Calculated properties

compound  space group  system  functional  remark  result
Al(EtCp) adsorbed on Al/Co-terminated CoAl(110)  -  -  detailed balance with unit sticking on RPBE//rev-vdW-DF2  the same calculation in rev-vdW-DF2 missed its lab check on binding energies  log10(kd/s⁻¹) for desorption at 200 °C -5.3; log10(kd/s⁻¹) for desorption at 300 °C -1.3; log10(kd/s⁻¹) for desorption at 400 °C 1.5
SiO2 (amorphous, F coverage 4.1 nm⁻²)  -  etch step (*O)SiF3 + HCl(g) → *OH + SiClF3(g) (HCl breaking the last Si-O back bond; once the site has reacted with 1 HF), initial d(Si-F) = 1.56, 1.57, 1.57 Å and d(Si-O) = 1.61 Å at the reacting Si, 1.61 Å bond broken, cell area 1.45 nm²  transition-state theory on HSE06-D3(BJ)//r²SCAN+rVV10  r2SCAN+rVV10 missed its lab check on barriers; one patch of a glass that a learned potential made; one site of one small amorphous model; the surface is metastable, as it has a lower form  log10 reaction rate (s⁻¹ per free site, from gas, 1 Torr, 25 °C) -17.5; log10 reaction rate (s⁻¹ per free site, from gas, 1 Torr, 250 °C) -9.0; log10 reaction rate (s⁻¹ per free site, from gas, 1 Torr, 600 °C) -4.4; log10 of the elementary-step rate constant in s⁻¹ from the adsorbed state at T = 25 °C -11.1; log10 of the elementary-step rate constant in s⁻¹ from the adsorbed state at T = 250 °C -1.6
tBuNH2 adsorbed on Ru(0001), with a quarter layer of O in hcp hollows (2×2)  -  0.99 intact molecules per nm²  vdW-DF2  not checked against measurements  electronic adsorption energy ΔE_ads, exothermic negative -1.26 eV
dissociation of adsorbed MoO2Cl2 into adsorbed MoOCl2 and O on Mo/Si-terminated tetragonal MoSi2(110)  -  -  optB88-vdW//rev-vdW-DF2  this method puts whole depositions too far uphill  ΔE of reaction with adsorbates at infinite separation -0.31 eV
shorted metal-ferroelectric-metal structure of Pca2_1 Hf0.5Zr0.5O2(001) with W(110) as top and bottom electrodes  -  single-domain cation-ordered film of 6 cation layers, sharp interfaces, bcc W electrodes strained to the film lattice, P relative to cubic fluorite  TASK on r²SCAN+rVV10 geometries  the same calculation in HSE06 missed its lab check; the film is so thin that its interfaces distort its middle  electron Schottky barrier height with polarization pointing away from the interface 1.91 eV; n-type SBH (polarization into the interface) 2.20 eV; EF − EV at the interface that the polarisation points away from 3.47 eV; hole SBH at the interface on the head side of the polarization vector 3.18 eV
Hacac* on Co(0001)  -  Hacac: acetylacetone (enol)  detailed balance with unit sticking on optB88-vdW//rev-vdW-DF2  the same calculation in rev-vdW-DF2 missed its lab check on binding energies  log10(kd/s⁻¹) for desorption at 200 °C 7.4; log10(kd/s⁻¹) for desorption at 300 °C 9.4; log10(kd/s⁻¹) for desorption at 400 °C 10.8
amorphous InGaZnO4  -  In atom (with a share of the trapped electrons; neighbours O at 2.10, 2.17, 2.31 and 2.33 Å; nearest metal Zn at 2.57 Å; 1.66 Å from the defect) at an O vacancy (charge 0; the missing O was bonded to 3 In and 1 Zn; nearest metals In at 1.7 Å, Zn at 1.7 Å, In at 2.3 Å, In at 2.6 Å and Ga at 3.6 Å)  HSE06 on r²SCAN geometries  such values missed their lab check, which had only other elements; a learned potential made the glass  ¹¹⁵In nuclear quadrupole coupling constant (C_Q) -314 MHz; asymmetry parameter of the nuclear quadrupole interaction 0.53
MoOCl4 on the Si-terminated (110) surface of Mo3Si  -  -  rev-vdW-DF2  -  closest Mo(ads)–Si(surf) contact 2.53 angstrom; shortest bond from adsorbate Mo to surface Mo 2.53 angstrom; closest Cl(ads)–Mo(surf) contact 2.49 angstrom; closest Cl(ads)–Si(surf) contact 2.20 angstrom; closest O(ads)–Si(surf) contact 1.70 angstrom; closest O(ads)–Mo(surf) contact 2.15 angstrom
amorphous mixed oxide of indium, gallium and zinc in the atomic proportions 1:1:4  -  Ga atom (bonded to 5 O; 3.39 Å from the defect) at an O vacancy (charge 0; the missing O was bonded to 1 Ga and 3 Zn; nearest metals Zn at 1.5 Å, Ga at 1.6 Å, Zn at 2.2 Å, Zn at 2.6 Å and Zn at 2.8 Å)  DFT (r2SCAN)  not checked against measurements; a learned potential made the glass; includes a lasting rearrangement of the glass; with the core hole its sign may differ  ΔEB(Ga 1s, initial state) with respect to the pristine-film Ga average 0.05 eV; defect-induced initial-state shift in the Ga 1s binding energy of the same atom 0.15 eV
reaction in which aqueous peracetic acid oxidizes the germanium–hydrogen bond of the Ge(SiH3)3-H cluster model for SiGe  -  +3 explicit H2O, 1 M etchant, 1-step oxidation  r²SCAN-D4/SMD//B3LYP-D4  this method missed its lab check; the change with temperature is unreliable; B3LYP-D4 and ωB97M-V disagree, so the saddle may be misplaced; ωB97M-V's barriers for Ge and SiGe are far above those from measured etch rates  base-10 logarithm of the per-bond Eyring rate in s⁻¹ at 80 °C and an etchant concentration of 1 mol L⁻¹ 1.8
gallium zinc oxide (amorphous, 5 Ga per 1 Zn)  -  O atom (bonded to 2 Ga and 1 Zn; 2.86 Å from the defect) at interstitial H (charge -1; as a hydroxyl; nearest metals Ga at 2.3 Å, Ga at 2.4 Å, Ga at 2.4 Å, Ga at 2.9 Å and Ga at 3.0 Å)  DFT (r2SCAN)  not checked against measurements; a learned potential made the glass; metals trap two of the electrons, and in HSE06 such forms are almost never as stable as charge +1; without the cell's charged background, about 0.2 eV higher per unit of positive charge; with the core hole its sign may differ  ΔEB(O 1s, initial state) with respect to the pristine-film O average -0.10 eV; defect-induced initial-state shift in the O 1s binding energy of the same atom -0.41 eV
wurtzite beryllium monoxide  -  Cl interstitial, under the most favourable growth conditions for the dopant, Δμ_Cl = -1.2 eV relative to the elemental phase  r²SCAN with HSE06 band edges  a lower state may be missing; an unsure finite-size correction; not checked against measurements  formation energy in the +3 charge state with the Fermi level at the valence band maximum 6.38 eV; formation energy in the +2 charge state with the Fermi level at the valence band maximum 6.20 eV
interstitial H near the interface of Si4O5N2 on Si(001)  -  4.3 Å into the amorphous Si4O5N2 from interface 1, bonded to 1 N at charge +1, bonded to 1 Si at charge -1  hybrid DFT (HSE06)  one site in one model; one charge is only metastable; this method missed its lab check  trap energy ET − EV for the +1/0 transition, referenced to the Si valence band 1.74 eV; depth of the (+1/0) transition level below the Si conduction band edge -0.62 eV; +1/0 CTL referenced to the VBM of amorphous Si4O5N2 4.10 eV; conduction band minimum of amorphous Si4O5N2 minus the (+1/0) charge transition level 1.90 eV; trap energy ET − EV for the 0/-1 transition, referenced to the Si valence band -0.43 eV; depth of the (0/-1) transition level below the Si conduction band edge 1.56 eV
3C-carborundum  -  Sb-for-Si substitution  r²SCAN with HSE06 band edges + a hydrogenic model with r²SCAN's band mass  this method missed its lab check  (0/1+) CTL above the VBM 2.19 eV; (0/1+) CTL below the CBM 0.04 eV
elementary step NH3* + I* → NH2* + HI* on N/Ti-terminated TiN(100)  -  -  rev-vdW-DF2  -  transition-state N–H bond length for the bond being broken 2.90 angstrom; TS H···I distance (bond formation) 1.64 angstrom; abs(ν_imag) at the TS, rigid slab 173 1/cm; transition-state net Bader charge of the adsorbate -0.55 e; ZPE correction to the forward barrier -0.22 eV
aqueous half-reaction [SnCl2(OH)2(H2O)2] + 2 e⁻ ⇌ [SnCl2(OH)2]²⁻ + 2 H2O  -  -  ωB97M-V/C-PCM//B3LYP-D4 with no outer waters and a literature proton hydration energy  the same calculation in ωB97M-V/SMD missed its lab check  standard reduction potential vs. SHE 0.03 V
Mg and Sn co-doped wurtzite AlN (16.7% and 16.7% of cation sites, respectively)  -  stress-free, Al32Mg8Sn8N48 SQS supercell, one configuration  DFT (r2SCAN)  the same calculation in r2SCAN+rVV10 missed its lab check  kt^2 7.4 %
the gas-phase ion-pair formation e⁻ + TiH → Ti⁺ + H⁻ + e⁻  -  -  PBE0-D3(BJ)//ωB97X-D3(BJ)  not checked against measurements  minimum energy thermochemically required for the reaction at 0 K 8.39 eV
reaction MnI(CO)(g) → Mn(CO)(g) + I(g)  -  -  ωB97M-V//ωB97X-D3(BJ)  not checked against measurements; a ligand is only loosely held, with no true bond  ΔE_diss(0 K) 2.60 eV
bare (110) face of molybdenum  -  MoO2Cl2 adsorbed on a full inhibitor layer of methanesulfonic acid (bound by MeSO3H → CH3SO3* + ½ H2; 5.9 per nm²), A = 1.54 nm², P = 10 Pa  transition-state theory on rev-vdW-DF2//r²SCAN+rVV10  not checked against measurements; with estimated vibrations  log10 of the equilibrium site occupancy (fraction of sites) by the intact molecule at 400 °C, neglecting reactions -9.0
thiophene adsorbed on bare anatase TiO2(101)  -  0.86 intact molecules per nm²  RPBE-D3//r²SCAN+rVV10  not checked against measurements  electronic adsorption energy ΔE_ads, exothermic negative -0.57 eV
CH3C(O)CHC(CH2)O on the Si-terminated (111) surface of CoSi2  -  -  RPBE//rev-vdW-DF2  the same calculation in rev-vdW-DF2 missed its lab check  ΔEf (vs. CH4(g), H2O(g), H2(g)) 6.39 eV
gas-phase dissociation InH2Ph⁻ → InH2⁻ + Ph  -  -  ωB97M-V//ωB97X-D3(BJ)  not checked against measurements  dissociation energy (T = 0 K) 2.49 eV
indium gallium oxide (amorphous, 2 In per 1 Ga)  -  H atom (neighbours In at 1.88 Å (which has 5 O), In at 1.93 Å (5 O); nearest O at 2.80 and 2.83 Å) at an O vacancy holding one H (charge 0; as H on metal; the missing O was bonded to 2 In and 1 Ga; nearest metals In at 1.9 Å, In at 2.0 Å, Ga at 2.7 Å, In at 3.4 Å and In at 3.6 Å)  DFT (r2SCAN)  not checked against measurements; a learned potential made the glass; it may ionize in a larger cell; this form is never the stable one in HSE06  ¹H isotropic hyperfine coupling constant 25 MHz; smallest-magnitude eigenvalue of the ¹H hyperfine matrix 22.6 MHz; second-strongest principal hyperfine coupling to the hydrogen-1 nucleus 22.9 MHz; largest-magnitude eigenvalue of the ¹H hyperfine matrix 29.6 MHz
gallium zinc oxide (amorphous, 2 Ga per 1 Zn)  -  Ga atom (bonded to 4 O; 3.33 Å from the defect) at an O vacancy (charge 0; the missing O was bonded to 3 Ga; nearest metals Ga at 1.4 Å, Ga at 1.6 Å, Ga at 2.3 Å, Zn at 3.2 Å and Ga at 3.3 Å)  DFT (r2SCAN)  such values missed their lab check; a learned potential made the glass  ⁷¹Ga quadrupole coupling constant (C_Q) -14.7 MHz; asymmetry parameter of the nuclear quadrupole interaction 0.41
elementary step SiClN(C(CH3)(NCH3))(CH3)* → SiCl* + Me-amd* on NiSi(111) with mixed Ni/Si termination  -  Me-amd: N,N'-dimethylacetamidinate  harmonic transition-state theory on optB88-vdW//rev-vdW-DF2  the same calculation in rev-vdW-DF2 missed its lab check on barriers; no saddle, as the path falls straight to the products  log10(k1/s⁻¹), forward step, T = 200 °C 12.6; log10(k1/s⁻¹), forward step, T = 300 °C 12.9; log10(k1/s⁻¹), forward step, T = 400 °C 13.1; log10 kb (s⁻¹ per site, unit coverages) at 300 °C 5.9
perovskite compound BaTiO3  -  (001)-oriented film under -1% biaxial strain, space group Cm  r²SCAN+rVV10  not checked against measurements; functionals give different space groups  computed band gap Eg 2.46 eV
a free-standing (0001) film of 6 cation layers cut from wurtzite (P63mc) AlN  -  bare  r²SCAN+rVV10  not checked against measurements; it may have no barrier to the lower form; only metastable  effective coordination number (ECN) in cation layer 1, counting from the positively polarised face 3.0; effective coordination number (ECN) in cation layer 2, counting from the positively polarised face 3.9; effective coordination number (ECN) in cation layer 3, counting from the positively polarised face 3.9; effective coordination number (ECN) in cation layer 4, counting from the positively polarised face 3.9; effective coordination number (ECN) in cation layer 5, counting from the positively polarised face 3.9; effective coordination number (ECN) in cation layer 6, counting from the positively polarised face 3.8
C2H4 on the Si-terminated (10-12) surface of NbSi2  -  -  detailed balance with unit sticking on RPBE//rev-vdW-DF2  the same calculation in rev-vdW-DF2 missed its lab check on binding energies  log10(kd/s⁻¹) for desorption at 200 °C 12.6; log10(kd/s⁻¹) for desorption at 300 °C 13.4; log10(kd/s⁻¹) for desorption at 400 °C 13.9
S solute atom at a CSL interface of Ir(111) and Ti(0001)  -  areal solute density 1/1.02 nm⁻², commensurate 16:13 surface cells, θ = 13.9°, ε(Ti) = 2.7%, 2.7%  DFT (r2SCAN)  not checked against measurements; an idealized interface, with no sites tried inside the Ti; the interface's composition is only metastable; a lower structure may exist; a lower, rearranged form isn't counted; the conductor would break within itself first  surface segregation energy of the solute at the Ti fracture surface relative to a substitutional site in bulk Ir (negative = favorable) -6.24 eV
wurtzite GaN  P63mc  Fe on Ga's site next to P on N's site, charge +1, C3v symmetry, local vibrational mode: the 2nd highest of 2, 2-fold degenerate, in a phonon gap  DFT (r2SCAN)  -  mode kinetic energy fraction on the defect P 0.74; squared amplitude of the normalized mass-weighted eigenvector on a Ga atom 2.26 Å from the defect P 0.08; fraction of the mode's kinetic energy on a Ga atom 2.25 Å from the defect's P atom (larger fraction of 2 such atoms) 0.08; lesser of the fractional contributions to the mode kinetic energy from the 2 Ga neighbours 2.25 Å away from the P of the defect 0.07
bare Rh(111)  -  C atom (bonded to O and Co; one of 2 alike) of intact adsorbed dicobalt hexacarbonyl tert-butylacetylene, coverage 1.01 per nm²  r²SCAN ΔSCF on r²SCAN+rVV10 geometries  not checked against measurements; at best metastable, as a reacted form is lower  core-level C 1s binding-energy shift (relative to C bonded to O and Co in gaseous CCTBA, after adding the adsorbate-free surface's work function) -1.96 eV; initial-state part of the C 1s shift (relative to C bonded to O and Co in gaseous CCTBA, after adding the adsorbate-free surface's work function) 0.37 eV; final-state (screening) part of the C 1s shift (relative to C bonded to O and Co in gaseous CCTBA, after adding the adsorbate-free surface's work function) -2.33 eV